First-principles data

single O-for-Ni substitution 0.3 Å under the mixed Ni–Si termination of NiSi(111), c > a > b cell setting, O does not stay on the site when relaxed
functional: BEEF-vdW on rescaled rev-vdW-DF2 geometries
remark: the same calculation in rev-vdW-DF2 missed its lab check on pure metals; reference state: a whole plane shifted sideways, so it may depend on the slab's size
E_seg (vs. equivalent site 4.0 Å deep, negative when this site is preferred): -1.93 eV

gas-phase silylation Ni(CH2CHCH2)Cp + SiH4 → Ni(SiH3)Cp + CH3CHCH2
functional: ωB97M-V//ωB97X-D3(BJ)
remark: not checked against measurements; part of the path wasn't followed, so the barrier may be higher
enthalpy barrier at 298 K with respect to the free reactants on the singlet potential energy surface: 79.7 kJ/mol

HfO₂ (Pbcn, SG 60) with tellurium at 6.25% of cation sites, cell and ions relaxed to zero stress, single Hf₃₀Te₂O₆₄ SQS cell
functional: r2SCAN meta-GGA
remark: not checked against measurements
total energy difference with respect to the polar Pca2_1 polymorph: 32.4 meV per formula unit

bare Ru(0001), reaction HfCl4 → HfCl3* + Cl* at a full inhibitor layer of (dimethylamino)trimethylsilane (bound by SiMe3(NMe2) → SiC5H14N* + ½ H2; 1.9 per nm²), 1.57 nm² cell
functional: rev-vdW-DF2//r2SCAN+rVV10
remark: not checked against measurements; the inhibitors move aside, over an unknown barrier; the top may be a constrained point on the way into the layer
TS energy relative to separated reactants: 0.39 eV
shift of the transition-state energy by the inhibitor, inhibited less uninhibited surface, each at its best site: 2.71 eV

a-Si₃N₄ surface bearing 4.3 NH₂ groups and 4.3 NH groups per nm², reaction [CH3O3S]* + MoCl5 → Cl* + [CH3O3S]MoCl4 at a full inhibitor layer of methanesulfonic acid (bound by MeSO3H + NH2* → CH3SO3* + NH3; 3.4 per nm²), supercell area 1.16 nm², p_gas = 10 Pa
functional: transition-state theory on rev-vdW-DF2//r2SCAN+rVV10
remark: not checked against measurements; its edge-sharing tetrahedra may be unusually reactive; one patch of a glass that a learned potential made; the slab has a lower form; with estimated vibrations
log10 of net reaction events per site per second at 250 °C, disregarding competing reactions: -16.9
log10 of net reaction events per site per second at 400 °C, disregarding competing reactions: -13.6
log10 of net reaction events per site per second at 550 °C, disregarding competing reactions: -11.5

third intermediate in the aqueous cleavage of the Ge-Si bond of Ge(SiH3)F2-SiH3 (a cluster model of SiGe) by HF2⁻, 3 further explicit waters, etchant at 1 mol/L, associative path; at this point: adduct
functional: B3LYP-D4/C-PCM
interatomic distance r(Ge-Si) for the bond to the departing group: 2.437 angstrom

Ta + I⁺ dissociation channel of gas-phase TaI⁺
functional: ωB97M-V//ωB97X-D3(BJ)
remark: not checked against measurements; includes a large, rough spin-orbit shift; an atom's spin-orbit lowering may be too small
dissociation energy at 0 K: 5.55 eV

BCl₃(ads) on Mo(110)
functional: r2SCAN+rVV10//rev-vdW-DF2
remark: the same calculation in rev-vdW-DF2 missed its lab check
adsorbate binding energy (negative = attractive): -2.38 eV
energy of formation from HCl(g), BH₃(g) and H₂(g): -4.79 eV